Calculated properties

Calculations on the reaction Si-H* + ZnEt2 → Si-ZnEt* + C2H6 (ligand exchange on a hydrogen-ended surface) on 4H-SiC(0001) fully terminated by H on the top-layer Si atoms, one per atom (cell area 0.98 nm²) with HSE06-D3(BJ)//r²SCAN+rVV10 with a ωB97M-V cluster correction (remark: not checked against measurements; on the hexagonally stacked one of this polytype's two terraces) yield an E_ads before reaction (negative = bound) of -0.52 eV, an energy of reaction ΔE_r (reactants and products both separated) of -0.92 eV, a reaction energy ΔE from non-interacting reactants to adsorbed products, desorption not included of -1.16 eV and an energy change on desorption of the product molecule (adsorbed → gas) of 0.24 eV.
With rev-vdW-DF2//r²SCAN+rVV10, we obtain for the reaction O-H* + SiHMe3 → O-SiMe3* + H2 (first ligand exchange) on hydroxylated α-Al2O3(0001), with 15.3 bridging OH per nm² (1.37 nm² cell) (remark: not checked against measurements) an E_ads before reaction (negative = bound) of -0.42 eV, an energy of reaction ΔE_r (reactants and products both separated) of 0.39 eV, a ΔE_rxn (separated reactants → separated products, best site found) of -0.89 eV, a reaction energy ΔE from non-interacting reactants to adsorbed products, desorption not included of 0.31 eV and an energy change on desorption of the product molecule (adsorbed → gas) of 0.08 eV.
Calculations on the etch step (*C)2(*CH)CH + HCl(g) → (*C)2(*CH)CCl + H2(g) (HCl replacing H) on diamond(100)-(2×1), with one H on each dimer atom (cell area 1.01 nm²) with HSE06-D3(BJ)//r²SCAN+rVV10 (remark: not checked against measurements) yield an E_ads of the reactant (negative if bound) of -0.16 eV, an energy of reaction for infinitely separated reactants and products of 0.64 eV, an adsorbed product complex energy with respect to the isolated reactants of 0.58 eV and an energy required to desorb the volatile reaction product of 0.06 eV.
Calculations on the ligand transfer F* + SiCl2(CH3)2 → Cl* + SiFCl(CH3)2, which hands Cl to the added Ga atom (originally bonded to 6 F) on GaF3(01-12) with one added GaF3 unit (2.01 nm² cell) with ωB97M-V//r²SCAN+rVV10 (remark: not checked against measurements) yield a reactant adsorption energy before reaction (negative means binding) of -1.03 eV, a final-state energy before desorption, relative to the separated reactants of -0.41 eV and a reaction energy ΔE = E(separated products) − E(separated reactants), lowest-energy surface structure found of -0.81 eV.
Calculations on the etch step H2O2(g) → H2O (near the surface, with no covalent bond to it) + O (on the site's own Si and its neighbour Si), with the surface's Si-Si (the named bond) parted (the first reaction of H2O2 near the Si-Si chain bond of (*Si)(*SiH)2Si(OH)) on Si(110), with one H on each top Si atom (1.25 nm² cell) with HSE06-D3(BJ)//r²SCAN+rVV10 (remark: not checked against measurements) yield an E_ads of the reactant (negative if bound) of -0.35 eV and a product energy relative to the separated reactants of -4.99 eV.
Calculations on the reaction N-H* + Cu(hfac)(vtms) → N-Cu(vtms)* + Hhfac (first ligand exchange; vtms = vinyltrimethylsilane) on β-Si3N4(0001) functionalized with 6.0 NH2 and 6.0 NH per square nanometer (cell area 1.50 nm²) with HSE06-D3(BJ)//r²SCAN+rVV10 (remark: not checked against measurements) yield an E_ads before reaction (negative = bound) of -1.38 eV, an energy of reaction ΔE_r (reactants and products both separated) of 1.11 eV, a ΔE_rxn (separated reactants → separated products, best site found) of 0.75 eV, a reaction energy ΔE from non-interacting reactants to adsorbed products, desorption not included of 0.56 eV and an energy change on desorption of the product molecule (adsorbed → gas) of 0.56 eV.
With RPBE//r²SCAN+rVV10, we obtain for the etch step *ZrF3 + HF(g) → *ZrF3-F + H (on 1 F) (HF splitting its H-F bond; once the site has reacted with 3 HF) on adsorbate-free monoclinic ZrO2(001) (cell area 1.07 nm²) (remark: not checked against measurements; the surface is metastable, as it has a lower form) an E_ads of the reactant (negative if bound) of -0.38 eV and an energy of the same dissociation relative to the separated reactants, product in its lowest-energy structure found even if bonded otherwise than in the equation of 0.55 eV.
With RPBE//r²SCAN+rVV10, we obtain for the reaction AsH2C(CH3)3(g) + Cl* → AsHC(CH3)3* + HCl(g) (exchange with a surface group; the molecule's H atom bonds to the surface group's Cl atom, and the rest of the molecule stays on the surface) at a surface In atom at the trench's edge on otherwise clean InAs(001)-β2(2×4) (a neighbouring As bears H, 2.96 nm² cell) (remark: not checked against measurements) a reactant adsorption energy (negative if bound) of -0.07 eV, an E_rxn (separated products vs. separated reactants) of 1.27 eV, a product-complex energy relative to the separated reactants (products adsorbed, not yet desorbed) of 1.21 eV and an energy needed to release the adsorbed product into the gas phase of 0.07 eV.
Calculations on the reaction PH3(g) → PH2* + H* (dissociative adsorption; PH2 goes to the Ga atom and H to the As atom) at two bonded surface atoms (bare Ga and bare As) on clean GaAs(110) with its in-plane lattice constants changed by +1.5% (1.39 nm² supercell) with RPBE//r²SCAN+rVV10 (remark: not checked against measurements) yield a reactant adsorption energy (negative if bound) of -0.20 eV and a reaction energy from separated reactants to product of -0.01 eV.
Calculations on the ligand transfer F* + SiCl2(CH3)2 → Cl* + SiFCl(CH3)2, which hands Cl to the added Zn atom (originally bonded to 5 F) on (110) surface of ZnF2 with one extra ZnF2 unit (1.65 nm² supercell) with RPBE//r²SCAN+rVV10 (remark: not checked against measurements) yield a reactant adsorption energy before reaction (negative means binding) of -0.42 eV, a final-state energy before desorption, relative to the separated reactants of -0.89 eV and a reaction energy ΔE = E(separated products) − E(separated reactants), lowest-energy surface structure found of -0.74 eV.
Calculations on the reaction O-H* + SiH3(NiPr2) → O-SiH3* + HNiPr2 (first ligand exchange) on hydroxylated anatase TiO2(001), with 4.7 terminal OH per nm² (1.28 nm² cell) with HSE06-D3(BJ)//r²SCAN+rVV10 (remark: not checked against measurements) yield a reactant adsorption energy (negative if bound) of -0.94 eV, an E_rxn (separated products vs. separated reactants) of -0.82 eV, a product-complex energy relative to the separated reactants (products adsorbed, not yet desorbed) of -1.37 eV and an energy needed to release the adsorbed product into the gas phase of 0.55 eV.
With HSE06-D3(BJ)//r²SCAN+rVV10, we obtain for the reaction O-Si(SiCl3)(OH)2* + H2O → O-Si(OH)3* + SiHCl3 (co-reactant's ligand exchange; following O-H* + Si2Cl6 → O-Si(SiCl3)Cl2* + HCl and then O-Si(SiCl3)Cl2* + H2O → O-Si(SiCl3)Cl(OH)* + HCl and then O-Si(SiCl3)Cl(OH)* + H2O → O-Si(SiCl3)(OH)2* + HCl; the grafted Si is bonded to one O of the surface; SiCl3 = trichlorosilyl) on α-cristobalite SiO2(101) with a single-silanol density of 4.9 nm⁻² (cell area 1.63 nm²) (remark: not checked against measurements) an E_ads before reaction (negative = bound) of -0.77 eV, an energy of reaction ΔE_r (reactants and products both separated) of -0.81 eV, a ΔE_rxn (separated reactants → separated products, best site found) of -1.00 eV, a reaction energy ΔE from non-interacting reactants to adsorbed products, desorption not included of -1.44 eV and an energy change on desorption of the product molecule (adsorbed → gas) of 0.63 eV.
Calculations on the reaction SiH3CH3(g) → SiH2CH3* + H* (dissociative adsorption) at the two atoms of one dimer (bare Ge and bare Ge) on clean Si(001)-(2×1) whose top two atomic layers are Ge (2.36 nm² supercell) with rev-vdW-DF2//r²SCAN+rVV10 (remark: not checked against measurements) yield a reactant adsorption energy (negative if bound) of -0.39 eV and a reaction energy from separated reactants to product of -1.22 eV.
Calculations on the reaction H2S(g) → SH* + H* (dissociative adsorption; SH goes to the Al atom and H to the As atom) at two bonded surface atoms (bare Al and bare As) on bare (110) face of AlAs (cell area 1.36 nm²) with HSE06-D3(BJ)//r²SCAN+rVV10 (remark: not checked against measurements) yield an E_ads before reaction (negative = bound) of -1.18 eV and a reaction energy ΔE (separated reactants → product) of -1.38 eV.
With RPBE//r²SCAN+rVV10, we obtain for the reaction H2(g) + F* → H* + HF(g) (exchange with a surface group; the two bonds swap partners) at a surface Ge atom on F/Ge(001)-(2×1) (2.56 nm² supercell) (remark: not checked against measurements) a reactant adsorption energy (negative if bound) of 0.10 eV, an E_rxn (separated products vs. separated reactants) of 0.09 eV, a product-complex energy relative to the separated reactants (products adsorbed, not yet desorbed) of -0.05 eV and an energy needed to release the adsorbed product into the gas phase of 0.14 eV.
With rev-vdW-DF2//r²SCAN+rVV10, we obtain for the reaction Ta(NMe2)5 → Ta(NMe2)4* + NMe2* (dissociative adsorption) on bare HfO2(-111) in the monoclinic phase (1.31 nm² supercell) (remark: not checked against measurements) a reactant adsorption energy (negative if bound) of -1.66 eV, a reaction energy from separated reactants to product of -1.64 eV and a reaction energy ΔE, separated reactants → product, at the most favorable site found of -2.79 eV.
Calculations on the etch step CCl4(g) → CCl3 (on 2 Ga) + Cl (on 1 Ga), where the CCl3 is held only through its Cl, with no bond from its C to the surface (CCl4 breaking its C-Cl bond) on adsorbate-free GaN(10-10) (cell area 0.99 nm²) with HSE06-D3(BJ)//r²SCAN+rVV10 (remark: not checked against measurements) yield an E_ads of the reactant (negative if bound) of -0.86 eV.
With HSE06-D3(BJ)//r²SCAN+rVV10, we obtain for the ligand transfer F* + In(CH3)3 → CH3* + InF(CH3)2, which hands CH3 to a top Hf atom (originally bonded to 6 F) on HfF4(100) (1.52 nm² cell) (remark: not checked against measurements) a reactant adsorption energy before reaction (negative means binding) of -0.93 eV, a reaction energy at infinite separation of both reactants and products of 0.97 eV, a final-state energy before desorption, relative to the separated reactants of -0.94 eV and an energy of the desorbed gaseous product relative to its adsorbed state of 1.91 eV.
Calculations on the reaction O-H* + Ga(tBu)3 → O-Ga(tBu)2* + isobutane (first ligand exchange) on hydroxylated β-Ga2O3(010), with 5.8 terminal OH and 5.8 bridging OH per nm² (1.37 nm² cell) with ωB97M-V//r²SCAN+rVV10 (remark: not checked against measurements) yield a reactant adsorption energy (negative if bound) of -1.26 eV, an E_rxn (separated products vs. separated reactants) of -2.18 eV, a reaction energy ΔE, separated reactants → separated products, at the most favorable site found of -2.44 eV, a product-complex energy relative to the separated reactants (products adsorbed, not yet desorbed) of -2.55 eV and an energy needed to release the adsorbed product into the gas phase of 0.37 eV.
With r²SCAN+rVV10, we obtain for the reaction WF6 → WF5* + F* (dissociative adsorption) on clean (10-10) surface of AlN (0.93 nm² supercell) (remark: not checked against measurements) a reactant adsorption energy (negative if bound) of -4.04 eV.
Calculations on the etch step CH2F2(g) → CH2F (on 1 O) + F (on 2 In) (CH2F2 breaking its C-F bond) on clean bixbyite In2O3(111) surface (cell area 1.78 nm²) with r²SCAN+rVV10 (remark: not checked against measurements) yield an E_ads of the reactant (negative if bound) of -0.74 eV and a product energy relative to the separated reactants of -2.26 eV.
With RPBE//r²SCAN+rVV10, we obtain for the reaction H2(g) + CH3* → H* + CH4(g) (exchange with a surface group; the molecule's H atom bonds to the surface group's C atom, and the rest of the molecule stays on the surface) at a surface Ga atom on GaP(110) slab, otherwise clean (hydrogen attached to an adjacent phosphorus atom, in-plane cell area 1.25 nm²) (remark: not checked against measurements; a state may be no true minimum) an E_ads before reaction (negative = bound) of 0.06 eV.
With RPBE//r²SCAN+rVV10, we obtain for the ligand transfer F* + SiCl(CH3)3 → Cl* + SiF(CH3)3, which hands Cl to a top Li atom (originally bonded to 5 F) on LiF(100) (1.18 nm² cell) (remark: not checked against measurements) a reactant adsorption energy before reaction (negative means binding) of 0.25 eV, a final-state energy before desorption, relative to the separated reactants of 1.12 eV and a reaction energy ΔE = E(separated products) − E(separated reactants), lowest-energy surface structure found of 0.11 eV.
Calculations on the reaction Pt(MeCp)Me3 → C9H15Pt* + H* (dissociative adsorption) on clean Pt(111) (1.07 nm² supercell) with r²SCAN+rVV10 (remark: not checked against measurements; a more strongly bound state lies off this path; its electronic state is in doubt) yield a reactant adsorption energy (negative if bound) of -1.49 eV.
Calculations on the reaction InCH3(g) + H* → InH(CH3)* (insertion in a surface bond) at a surface In atom on H-precovered InN(0001) (H-covered to 0.75 monolayer, 1.30 nm² periodic surface cell) with rev-vdW-DF2//r²SCAN+rVV10 (remark: not checked against measurements) yield a reactant adsorption energy (negative if bound) of -1.99 eV.
Calculations on the ligand transfer F* + SiHCl(CH3)2 → H* + SiFCl(CH3)2, which hands H to a top In atom (originally bonded to 6 F) on InF3 (01-12) (1.17 nm² supercell) with HSE06-D3(BJ)//r²SCAN+rVV10 (remark: not checked against measurements) yield a reactant adsorption energy before reaction (negative means binding) of -0.45 eV.
Calculations on the reaction O-H* + WF6 → O-WF5* + HF (first ligand exchange) on rutile SnO2(110), hydroxylated with 4.7 terminal OH/nm² and 4.7 bridging OH/nm² (1.29 nm² supercell) with RPBE//r²SCAN+rVV10 (remark: not checked against measurements; other bonds change too; sensitive to the slab's thickness) yield a reactant adsorption energy (negative if bound) of 0.90 eV.
Calculations on the reaction NH3(g) + CH3* → NH2* + CH4(g) (exchange with a surface group; the molecule's H atom bonds to the surface group's C atom, and the rest of the molecule stays on the surface) at a surface Ga atom on otherwise clean GaN(10-10) with one In placed in the nearest top site of like kind that is not bonded to the site (H bonded to a neighbouring N, A = 1.32 nm² per cell) with r²SCAN+rVV10 (remark: not checked against measurements) yield a reactant adsorption energy (negative if bound) of -1.66 eV, an E_rxn (separated products vs. separated reactants) of -0.97 eV, a product-complex energy relative to the separated reactants (products adsorbed, not yet desorbed) of -1.25 eV and an energy needed to release the adsorbed product into the gas phase of 0.28 eV.
With r²SCAN+rVV10, we obtain for the reaction AsH2C(CH3)3(g) → AsHC(CH3)3* + H* (dissociative adsorption; AsHC(CH3)3 goes to the Al atom and H to the Sb atom) at two bonded surface atoms (bare Al and bare Sb) on AlSb(110) clean surface (1.61 nm² supercell) (remark: not checked against measurements) a reactant adsorption energy (negative if bound) of -1.15 eV and a reaction energy from separated reactants to product of -0.58 eV.
With RPBE//r²SCAN+rVV10, we obtain for the reaction Ga(CH3)3(g) → Ga(CH3)2* + CH3* (dissociative adsorption; Ga(CH3)2 goes to the N atom and CH3 to the Sc atom) at two bonded surface atoms (bare Sc and bare N) on GaN(10-10) clean surface (1.32 nm² supercell) (remark: not checked against measurements) a reactant adsorption energy (negative if bound) of -0.88 eV.
With rev-vdW-DF2//r²SCAN+rVV10, we obtain for the etch step (*NH)2(*O)Si(OH) + HCl(g) → (*NH)2(*O)SiCl + H2O(g) (HCl replacing OH) on NH2/OH/NH-terminated a-Si2N2O (1.7, 3.4 and 3.4 groups/nm², respectively) (fourfold-coordinated Si, initially 1.62/1.66 Å from its O neighbors and 1.70/1.73 Å from its N neighbors, 1.62 Å bond dissociates, 1.18 nm² simulation cell) (remark: not checked against measurements; a proton is already shared or passed in the adsorbed state; one patch of a glass that a learned potential made; one site of one small amorphous model; the surface is metastable, as it has a lower form) an E_ads of the reactant (negative if bound) of -0.79 eV.